Computed values

At the PBEsol ΔSCF on r2SCAN+rVV10 geometries level, a C atom (in C12H30N4W; bonded to 3 H and C; 2.4 Å above the adsorbate-free surface's top heavy atom; one of 3 alike) of reacted W(NtBu)2(NMe2)2 (turned into C12H31N4OW (with OH from the slab, on Hf and O)) on hydroxylated monoclinic HfO2(-111) surface (2.3 terminal OH/nm², 2.3 bridging OH/nm²) (coverage 0.57 per nm²) (remark: its lab check passed, but had no case like this; other products may be lower) shows a C 1s core-level binding energy (CLBE, from the surface's pre-adsorption vacuum level, aligned to one measured peak) of 289.31 eV.

At the HSE06 ΔSCF on r2SCAN+rVV10 geometries level, a C atom (in C3H9ClSbSeSi; bonded to 3 H and Si; one of 3 alike) of the adsorbed product of the step O-SbCl2* + Se(SiMe3)2 → O-SbCl(Se(SiMe3))* + SiMe3Cl (earlier: SbCl3 binds at O-H and loses Cl as HCl) on SiO2(101) (α-cristobalite, single SiOH: 4.9 nm⁻²) (coverage 0.61 per nm²) (remark: its lab check passed, but had no case like this; the product may have lower forms; less sure, as electrons probably drifted into a level that the hole pulls down) shows a C 1s core-level binding energy (CLBE, from the surface's pre-adsorption vacuum level, aligned to one measured peak) of 289.49 eV.